Calculated properties

DFT (LDA) predicts that CrCoAs in P4/nmm, tetragonal has a net magnetic moment μ of 0.62 μ_B/atom.
DFT (r2SCAN) gives FePdCo2 in I4/mmm a net magnetic moment μ of 1.77 μ_B/atom.
revPBE gives Fe3Co2Pd in P4/mmm a net magnetic moment μ of 2.06 μ_B/atom.
DFT (r2SCAN) predicts that Li5VO4 in Pmn21 has a net magnetic moment μ of 0.00 μ_B/atom.
DFT-PBE predicts that MnCoNi6 in P4/mmm (-1% uniaxial strain along [001]) has a net magnetic moment μ of 1.13 μ_B/atom.
WC gives NiO in R-3m (+2.4% biaxial strain in the (11-20) plane) a net magnetic moment μ of 0.00 μ_B/atom.
DFT (r2SCAN) predicts that Rb2V2Ga2O7 in Imm2, orthorhombic has a net magnetic moment μ of 0.00 μ_B/atom.
DFT-PBE gives EuNi2As2 in I4/mmm, tetragonal a net magnetic moment μ of 1.36 μ_B/atom.
DFT (LDA) predicts that Heusler Ni2MnSn in Fm-3m, cubic has a net magnetic moment μ of 0.91 μ_B/atom. Experimentally, it has a saturation moment per atom of 1.01 μB (L21).
WC gives GdPd2P2 in I4/mmm, tetragonal a net magnetic moment μ of 1.38 μ_B/atom.
PBE+rVV10L+U gives TiTa3O8 in P4/mmm a net magnetic moment μ of 0.16 μ_B/atom.
DFT (r2SCAN) gives Y166 (YMn6Sn6) in P6/mmm, hexagonal a net magnetic moment μ of 1.11 μ_B/atom.
DFT-PBE gives MnZrO3 in R3c (-1% biaxial strain in the (0001) plane) a net magnetic moment μ of 0.00 μ_B/atom.
r2SCAN+rVV10 gives ZrV2SSe5 in P3m1 a net magnetic moment μ of 0.23 μ_B/atom.
vdW-DF-cx gives Fe8Co7Ni in P4/mmm, tetragonal (biaxial ε_∥ = +1%, (001) plane) a net magnetic moment μ of 2.23 μ_B/atom.
PBE+U predicts that Ba4Cr3SnO12 in C2/m, monoclinic has a net magnetic moment μ of 0.10 μ_B/atom.
PBE+U predicts that BaYCr2O6 in P-1, triclinic has a net magnetic moment μ of 0.50 μ_B/atom.
PBE+U gives Gd3Pt2Ga9 in Immm, orthorhombic a net magnetic moment μ of 1.55 μ_B/atom.
DFT-PBEsol predicts that CdMnS2 in Cm has a net magnetic moment μ of 0.00 μ_B/atom.
DFT (r2SCAN) gives TiCoAl2 in Fm-3m, cubic (external pressure of 4.5 GPa) (remark: doubtful) a net magnetic moment μ of 0.39 μ_B/atom.
PW91 gives MgCdCoO3 in P3m1 a net magnetic moment μ of 0.51 μ_B/atom.
rSCAN predicts that Mn2Fe3Pt4Ni3 in Amm2, orthorhombic (+3% strain applied along the [001] axis) has a net magnetic moment μ of 1.76 μ_B/atom.
RPBE gives Ni4TiSnO8 in F-43m, cubic (remark: not the ground state) a net magnetic moment μ of 0.57 μ_B/atom.
DFT-PBE predicts that HfVO4 in I-4m2, tetragonal (fixed TiVO4 cell) has a net magnetic moment μ of 0.16 μ_B/atom.